Relaxed structures from a DFT study of the reaction O-TaCl4* + H2 → O-TaHCl3* + HCl (co-reactant's ligand exchange; following O-H* + TaCl5 → O-TaCl4* + HCl; the grafted Ta is bonded to one O and one OH of the surface) on α-cristobalite SiO2(101) with 4.9 single silanols per nm²

They can include metastable forms, forms that only their symmetry keeps from distorting, and reference structures, such as a clean host or a free molecule. Many lattices were held, and may come from another functional. Learned potentials proposed many of the starting structures, and made any amorphous part.

A slab (3 Cl, 16 H, 64 O, 32 Si and 1 Ta atoms), relaxed in r2SCAN+rVV10 with the first 40 atoms held:
116
Lattice="12.8567 0 0 -2.0524 12.6918 0 0 0 27.5" pbc="T T F"
H 7.08 2.814 6
H 3.353 5.987 6
H -0.375 9.16 6
H 8.755 12.333 6
H 1.73 0.184 6.474
H 10.859 3.357 6.474
H 7.132 6.53 6.474
H 3.405 9.703 6.474
O 5.86 1.102 7.332
O 2.133 4.275 7.332
O 11.262 7.448 7.332
O 7.535 10.621 7.332
Si 6.589 2.542 7.355
Si 2.862 5.715 7.355
Si -0.866 8.888 7.355
Si 8.264 12.061 7.355
Si 2.254 0.295 7.843
O 9.267 0.518 7.773
Si 11.383 3.467 7.843
O 5.539 3.691 7.773
Si 7.656 6.64 7.843
O 1.812 6.864 7.773
Si 3.929 9.813 7.843
O 10.941 10.037 7.773
O 0 2.816 7.898
O 9.129 5.989 7.898
O 5.402 9.162 7.898
O 1.675 12.335 7.898
Si 5.232 0.017 8.345
O 2.383 1.84 8.29
Si 1.505 3.19 8.345
O 11.512 5.013 8.29
Si 10.634 6.363 8.345
O 7.785 8.186 8.29
Si 6.907 9.536 8.345
O 4.058 11.358 8.29
O 7.806 2.577 8.414
O 4.078 5.75 8.414
O 0.351 8.923 8.414
O 9.481 12.096 8.414
Si 1.647 8.063 8.846
Si 9.105 1.718 8.86
O 10.408 2.673 8.866
Si 5.378 4.894 8.856
O 6.682 5.847 8.866
O 2.953 9.017 8.869
Si 10.784 11.239 8.854
O -0.773 12.198 8.863
O 5.226 0.664 9.826
O 1.524 3.845 9.814
O 10.646 7.002 9.825
O 6.966 10.166 9.827
O 1.413 7.456 10.323
O 8.909 1.153 10.367
O 5.176 4.354 10.368
O 10.63 10.663 10.355
O 0.043 2.189 11.216
Si 0.831 3.604 11.244
O 5.481 8.504 11.213
Si 4.568 0.437 11.278
O 9.208 5.334 11.255
Si 9.98 6.763 11.272
Si 6.3 9.903 11.265
O 1.713 11.721 11.267
O -0.187 4.812 11.569
O 8.962 7.97 11.607
O 5.27 11.117 11.564
O 3.58 1.653 11.653
Si 1.904 7.67 11.848
Si 9.378 1.35 11.911
Si 5.644 4.562 11.907
Si 11.075 10.9 11.898
O 3.379 7.043 12.045
O 7.113 3.947 12.139
O 10.858 0.763 12.153
O 2.041 9.244 12.18
O -0.316 10.289 12.206
O -1.662 12.473 12.244
O 9.461 2.911 12.309
O 5.754 6.122 12.328
Si 4.901 7.491 12.333
O 5.763 0.412 12.372
Si 12.407 1.152 12.371
O 1.99 3.634 12.367
Si 8.66 4.312 12.396
O 11.146 6.795 12.392
O 7.42 9.905 12.424
Si 1.247 10.631 12.374
Si -0.404 5.912 12.743
Si 5.017 12.23 12.703
Si 3.311 2.799 12.776
O 0.877 6.904 12.833
Si 8.778 9.081 12.786
O 9.997 10.143 12.823
O 8.34 0.519 12.853
O 4.591 3.784 12.857
O 5.082 8.328 13.725
O -0.206 1.854 13.822
O 1.657 11.253 13.828
O 8.852 5.013 13.853
O -0.743 5.169 14.148
H 4.989 10.44 14.056
O 4.65 11.356 14.078
H 0.695 1.792 14.176
O 2.903 2.162 14.209
H 9.754 5.028 14.206
O 8.675 8.382 14.234
H -0.403 4.275 14.278
H 8.5 7.435 14.274
H 4.686 8.002 14.54
H 3.587 1.709 14.729
H 3.117 9.624 14.775
Ta 2.699 11.188 15.422
Cl 5.362 0.769 15.589
Cl 0.884 10.859 16.727
Cl 4.2 10.451 17.035

A slab (3 Cl, 16 H, 64 O, 32 Si and 1 Ta atoms), relaxed in r2SCAN+rVV10 with the first 40 atoms held:
116
Lattice="12.8567 0 0 -2.0524 12.6918 0 0 0 27.5" pbc="T T F"
H 7.08 2.814 6
H 3.353 5.987 6
H -0.375 9.16 6
H 8.755 12.333 6
H 1.73 0.184 6.474
H 10.859 3.357 6.474
H 7.132 6.53 6.474
H 3.405 9.703 6.474
O 5.86 1.102 7.332
O 2.133 4.275 7.332
O 11.262 7.448 7.332
O 7.535 10.621 7.332
Si 6.589 2.542 7.355
Si 2.862 5.715 7.355
Si -0.866 8.888 7.355
Si 8.264 12.061 7.355
Si 2.254 0.294 7.843
O 9.266 0.518 7.774
Si 11.383 3.467 7.843
O 5.539 3.691 7.774
Si 7.656 6.64 7.843
O 1.812 6.864 7.774
Si 3.929 9.813 7.843
O 10.942 10.037 7.774
O 0 2.816 7.898
O 9.129 5.989 7.898
O 5.402 9.162 7.898
O 1.675 12.335 7.898
Si 5.232 0.017 8.345
O 2.383 1.84 8.29
Si 1.505 3.19 8.345
O 11.512 5.013 8.29
Si 10.634 6.363 8.345
O 7.785 8.186 8.29
Si 6.907 9.536 8.345
O 4.058 11.358 8.29
O 7.806 2.577 8.414
O 4.078 5.75 8.414
O 0.351 8.923 8.414
O 9.48 12.096 8.414
Si 10.774 11.239 8.849
Si 9.105 1.719 8.851
O 10.409 2.673 8.865
Si 5.381 4.894 8.851
O 6.681 5.851 8.864
Si 1.651 8.064 8.854
O 2.951 9.024 8.868
O -0.771 12.184 8.87
O 5.244 0.621 9.845
O 1.544 3.807 9.835
O 10.678 7.013 9.819
O 6.932 10.189 9.819
O 8.896 1.146 10.344
O 10.514 10.67 10.338
O 5.21 4.321 10.351
O 1.466 7.483 10.352
O 9.27 5.301 11.211
O 5.481 8.517 11.214
Si 4.628 0.415 11.32
O 0.128 2.116 11.264
Si 0.903 3.539 11.29
Si 10.025 6.732 11.263
Si 6.275 9.929 11.265
O 1.754 11.703 11.346
O -0.125 4.74 11.624
O 8.983 7.912 11.613
O 5.261 11.128 11.631
O 3.631 1.637 11.658
Si 9.427 1.333 11.863
Si 5.725 4.549 11.871
Si 1.957 7.664 11.886
Si 11.036 10.821 11.859
O 10.895 0.685 12.023
O -0.347 10.16 11.956
O 7.192 3.921 12.106
O 3.439 7.075 12.111
O 5.845 6.117 12.237
O 9.573 2.894 12.257
O 2.049 9.236 12.278
Si 1.16 10.572 12.322
O -1.653 12.367 12.304
O 5.802 0.413 12.428
Si 12.425 1.064 12.369
O 2.064 3.569 12.416
Si 8.743 4.274 12.358
O 11.192 6.753 12.384
Si 4.981 7.476 12.358
O 7.447 9.92 12.379
O 8.39 0.574 12.836
Si 3.423 2.778 12.795
O 4.68 3.794 12.843
Si -0.357 5.876 12.756
O 0.922 6.868 12.839
Si 8.746 9.038 12.755
O 10.031 10.021 12.841
Si 5.082 12.249 12.793
O -0.27 1.767 13.825
O 8.96 4.973 13.816
O 5.175 8.167 13.819
O 1.197 11.156 13.856
H 9.861 4.921 14.17
O -0.719 5.174 14.179
H 6.078 8.174 14.17
O 8.38 8.324 14.171
O 4.892 11.574 14.247
O 3.196 2.109 14.253
H 8.725 7.437 14.325
H 4.813 10.616 14.315
H -0.305 4.324 14.372
H 0.289 1.315 14.472
H 3.931 2.074 14.872
Ta 1.289 11.329 15.69
Cl 2.806 9.639 16.032
Cl -0.758 12.401 15.963
H 0.35 10.172 16.567
Cl 4.569 0.269 16.729
